[r²SCAN] amorphous In-Ga-Zn-O (In:Ga:Zn = 2:1:2), O atom (bonded to 2 In and 1 Zn; 3.69 Å from the defect) at an O vacancy (charge +2; the missing O was bonded to 3 In and 1 Zn; nearest metals Zn at 2.0 Å, In at 2.2 Å, In at 2.6 Å, Zn at 2.8 Å and In at 3.2 Å) (remark: such values missed their lab check; a learned potential made the glass; the sign means little, as η is near 1): nuclear quadrupole coupling constant C_Q of ¹⁷O = -3.85 MHz, asymmetry parameter η of the electric field gradient tensor = 0.96
[r²SCAN] amorphous InGaZnO4, O atom (bonded to 2 In and 1 Ga; 3.94 Å from the defect) at an O vacancy holding one H (charge -1; as H on metal; the missing O was bonded to 3 In and 1 Zn; nearest metals In at 1.7 Å, Zn at 1.7 Å, In at 2.1 Å, In at 2.5 Å and Ga at 3.6 Å) (remark: such values missed their lab check; a learned potential made the glass; it may ionize in a larger cell; metals trap two of the electrons, and in HSE06 such forms are almost never as stable as charge +1): nuclear quadrupole coupling constant C_Q of ¹⁷O = 5.35 MHz, asymmetry parameter η of the electric field gradient tensor = 0.54
[r²SCAN] amorphous In-Ga-Zn-O (In:Ga:Zn = 2:3:1), O atom (bonded to 3 In and 1 Zn; 2.95 Å from the defect) at an O vacancy holding one H (charge +1; as H on metal; the missing O was bonded to 1 In and 2 Ga; nearest metals Ga at 1.6 Å, In at 2.5 Å, Ga at 2.8 Å, Ga at 2.8 Å and In at 3.2 Å) (remark: such values missed their lab check; a learned potential made the glass; includes a lasting rearrangement of the glass): nuclear quadrupole coupling constant C_Q of ¹⁷O = 2.61 MHz, asymmetry parameter η of the electric field gradient tensor = 0.60
[HSE06 on r2SCAN geometries] amorphous In-Ga-Zn oxide (In:Ga:Zn = 4:1:1), O atom (bonded to 2 In and 1 Ga; 3.13 Å from the defect) at an O vacancy holding one H (charge -1; as H on metal; the missing O was bonded to 4 In; nearest metals In at 1.8 Å, In at 2.1 Å, In at 2.5 Å, In at 2.5 Å and Ga at 3.4 Å) (remark: such values missed their lab check; a learned potential made the glass; it may ionize in a larger cell; metals trap two of the electrons, and in HSE06 such forms are almost never as stable as charge +1): nuclear quadrupole coupling constant C_Q of ¹⁷O = 5.23 MHz
[r²SCAN] amorphous In-Ga-Zn-O (In:Ga:Zn = 3:1:2), O atom (bonded to 2 In and 2 Zn; 2.72 Å from the defect) at interstitial H (charge -1; as a hydroxyl; nearest metals Ga at 2.3 Å, Zn at 2.5 Å, In at 2.6 Å, In at 2.8 Å and Zn at 2.8 Å) (remark: such values missed their lab check; a learned potential made the glass; it may ionize in a larger cell; metals trap two of the electrons, and in HSE06 such forms are almost never as stable as charge +1): nuclear quadrupole coupling constant C_Q of ¹⁷O = -2.22 MHz, asymmetry parameter η of the electric field gradient tensor = 0.73
[LAK on r2SCAN geometries] amorphous In-Ga-Zn-O (In:Ga:Zn = 1:3:2), O atom (of a hydroxyl; neighbours Ga at 1.88 Å (which has 5 O), Zn at 1.96 Å (4 O); H at 1.002 Å; 1.0 Å from the defect) at interstitial H (charge +1; as a hydroxyl; nearest metals Zn at 2.3 Å, Ga at 2.3 Å, Zn at 2.8 Å, Ga at 2.9 Å and Ga at 3.0 Å) (remark: such values missed their lab check; a learned potential made the glass; includes a lasting rearrangement of the glass; the sign means little, as η is near 1): nuclear quadrupole coupling constant C_Q of ¹⁷O = 5.22 MHz, asymmetry parameter η of the electric field gradient tensor = 0.93
[r²SCAN] amorphous indium-zinc oxide (2:1 In:Zn), O atom (bonded to 3 In; 3.72 Å from the defect) at interstitial H (charge -1; as H on metal; nearest metals Zn at 1.6 Å, Zn at 2.4 Å, In at 2.7 Å, In at 3.3 Å and In at 3.4 Å) (remark: such values missed their lab check; a learned potential made the glass; usually not the lowest form at this charge): nuclear quadrupole coupling constant C_Q of ¹⁷O = 4.06 MHz, asymmetry parameter η of the electric field gradient tensor = 0.39
[HSE06 on r2SCAN geometries] amorphous indium-gallium oxide (2:1 In:Ga), O atom (bonded to 3 In and 1 Ga at 1.97 to 2.23 Å), sample 8, generated by quenching, no defect introduced (remark: such values missed their lab check; a learned potential made the glass): nuclear quadrupole coupling constant C_Q of ¹⁷O = 1.69 MHz
[LAK on r2SCAN geometries] amorphous gallium-zinc oxide (1:2 Ga:Zn), O atom (bonded to 3 Zn; 3.20 Å from the defect) at an O vacancy holding one H (charge -1; as H on metal; the missing O was bonded to 1 Ga and 3 Zn; nearest metals Zn at 1.7 Å, Ga at 1.9 Å, Zn at 1.9 Å, Zn at 2.0 Å and Zn at 3.5 Å) (remark: such values missed their lab check; a learned potential made the glass; it may ionize in a larger cell; metals trap two of the electrons, and in HSE06 such forms are almost never as stable as charge +1): nuclear quadrupole coupling constant C_Q of ¹⁷O = 4.04 MHz
[r²SCAN] amorphous In-Ga-Zn oxide (In:Ga:Zn = 3:1:1), O atom (bonded to 4 In; 3.93 Å from the defect) at an O vacancy with one H 2.8 Å away (charge -1; as H on metal; the missing O was bonded to 3 In; the metals nearest to the vacant site are In at 1.6 Å, In at 1.8 Å, In at 2.3 Å, In at 3.2 Å and Ga at 3.6 Å) (remark: such values missed their lab check; a learned potential made the glass; it may ionize in a larger cell; metals trap two of the electrons, and in HSE06 such forms are almost never as stable as charge +1): nuclear quadrupole coupling constant C_Q of ¹⁷O = 2.68 MHz, asymmetry parameter η of the electric field gradient tensor = 0.42
[HSE06 on r2SCAN geometries] amorphous In-Ga-Zn-O (In:Ga:Zn = 1:4:1), O atom (bonded to 2 Ga and 1 Zn; 3.00 Å from the defect) (the higher in coupling of 2 such) at an O vacancy holding one H (charge +1; as H on metal; the missing O was bonded to 1 In, 2 Ga and 1 Zn; nearest metals Ga at 1.8 Å, In at 2.3 Å, Ga at 2.8 Å, Zn at 2.9 Å and Zn at 3.2 Å) (remark: such values missed their lab check; a learned potential made the glass): nuclear quadrupole coupling constant C_Q of ¹⁷O = 5.89 MHz
[r²SCAN] amorphous In-Ga-Zn-O (In:Ga:Zn = 3:2:1), O atom (bonded to 1 In, 1 Ga and 2 Zn; 2.51 Å from the defect) at interstitial H (charge -1; as H on metal; nearest metals Zn at 1.7 Å, In at 2.0 Å, Ga at 3.0 Å, In at 3.3 Å and Zn at 3.4 Å) (remark: such values missed their lab check; a learned potential made the glass; usually not the lowest form at this charge; includes a lasting rearrangement of the glass): nuclear quadrupole coupling constant C_Q of ¹⁷O = -3.44 MHz, asymmetry parameter η of the electric field gradient tensor = 0.67